Calculations on the reaction Si2H5* + H* → SiH2* + SiH4(g) (elimination from an adsorbed fragment; the group's SiH3 leaves with the other site's H, and its Si atom bonds to that site) at the two atoms of one dimer (Ge-Si2H5 and Ge-H) on otherwise H-passivated Si(001)-2×1 surface (lateral cell area of 2.36 nm²) with transition-state theory on rev-vdW-DF2//r2SCAN+rVV10 (remark: not checked against measurements; a lower path may exist) yield a log10 of the rate constant in s⁻¹ at 400 °C of -1.4, a log10 of the rate constant in s⁻¹ at 600 °C of 2.4, a log10 of the rate constant in s⁻¹ at 800 °C of 4.8 and a log10 of the rate constant in s⁻¹ at 1000 °C of 6.4.
With transition-state theory on rev-vdW-DF2//r2SCAN+rVV10, we obtain for the reaction AsH3(g) → AsH2* + H* (dissociative adsorption) at the two atoms of one dimer (bare Si and bare Si) on otherwise H-passivated Si(001)-2×1 surface (lateral cell area of 2.36 nm²) (remark: r2SCAN+rVV10 missed its lab check on barriers) a log10[k(800 °C)/s⁻¹], starting from the adsorbed state of 10.8 and a log10[k(1000 °C)/s⁻¹], starting from the adsorbed state of 11.1.
Calculations on the reaction Si2H6(g) + H* → SiH3* + SiH4(g) (exchange with a surface group; the molecule's Si atom gives one of its own H atoms to the leaving group, and takes the surface's) at a surface Si atom on Si(001)-(2×1):H with a single C atom directly beneath the reaction site (lateral cell area of 2.36 nm²) with transition-state theory on ωB97M-V//r2SCAN+rVV10 (remark: not checked against measurements) yield a log10[k(800 °C)/s⁻¹], starting from the adsorbed state of 3.4 and a log10[k(1000 °C)/s⁻¹], starting from the adsorbed state of 4.8.
Calculations on the reaction O-Si(nPr)(OMe)2* + H2O → O-Si(nPr)(OH)(OMe)* + MeOH (co-reactant's ligand exchange; following O-H* + Si(nPr)(OMe)3 → O-Si(nPr)(OMe)2* + MeOH; the grafted Si is bonded to one O of the surface) on amorphous SiO2 with 4.1 OH per nm² (1.45 nm² cell) with transition-state theory on ωB97M-V//r2SCAN+rVV10 (remark: r2SCAN+rVV10 missed its lab check on barriers; one patch of a glass that a learned potential made) yield a log10[k(300 °C)/s⁻¹], starting from the adsorbed state of 2.9 and a log10[k(400 °C)/s⁻¹], starting from the adsorbed state of 4.2.
Calculations on the reaction Mg (adatom) + Ga (top layer) → Mg (top layer) + Ga (adatom) (an adatom's exchange into the top layer) on unpassivated clean GaSb(110) surface (lateral cell area of 1.58 nm²) with transition-state theory on HSE06-D3(BJ)//r2SCAN+rVV10 (remark: not checked against measurements) yield a log10 of the rate constant in s⁻¹ at 400 °C of 7.4, a log10 of the rate constant in s⁻¹ at 550 °C of 8.4 and a log10 of the rate constant in s⁻¹ at 700 °C of 9.1.
With transition-state theory on ωB97M-V//r2SCAN+rVV10, we obtain for the reaction Ge-H* + ZnEt2 → Ge-ZnEt* + C2H6 (ligand exchange on a hydrogen-ended surface) on H-saturated Ge(100)-(2×1) dimer surface, one H per dimer atom (lateral cell area of 1.28 nm²) (remark: not checked against measurements) a log10[k(100 °C)/s⁻¹], starting from the adsorbed state of -6.8, a log10[k(200 °C)/s⁻¹], starting from the adsorbed state of -2.6, a log10[k(300 °C)/s⁻¹], starting from the adsorbed state of 0.1 and a log10[k(400 °C)/s⁻¹], starting from the adsorbed state of 2.0.
Calculations on the reaction Sn (second layer) + Si (top layer) → Sn (top layer) + Si (second layer) (direct exchange between the top two layers; the two bonded atoms swap places directly, with no adatom or vacancy to help) on clean Si(001)-2×1, strained by −3.0% in its plane (2.22 nm² cell) with transition-state theory on HSE06-D3(BJ)//r2SCAN+rVV10 (remark: not checked against measurements) yield a log10 of the rate constant in s⁻¹ at 400 °C of 5.4, a log10 of the rate constant in s⁻¹ at 600 °C of 7.2, a log10 of the rate constant in s⁻¹ at 800 °C of 8.3 and a log10 of the rate constant in s⁻¹ at 1000 °C of 9.1.
With transition-state theory on r2SCAN+rVV10, we obtain for the reaction N-Hf(C5H5)(NMe2)2* + NH3 + NH3 → N-Hf(C5H5)(NH2)(NMe2)* + HNMe2 + NH3 (co-reactant's ligand exchange; following N-H* + HfCp(NMe2)3 → N-Hf(C5H5)(NMe2)2* + HNMe2; the grafted Hf is bonded to one NH of the surface) on β-Si₃N₄(0001) terminated with 6.0 NH₂ and 6.0 NH groups per nm² (lateral cell area of 1.50 nm²) (remark: this method missed its lab check on barriers) a log10[k(100 °C)/s⁻¹], starting from the adsorbed state of 0.3, a log10[k(200 °C)/s⁻¹], starting from the adsorbed state of 2.4, a log10[k(300 °C)/s⁻¹], starting from the adsorbed state of 3.8 and a log10[k(400 °C)/s⁻¹], starting from the adsorbed state of 4.8.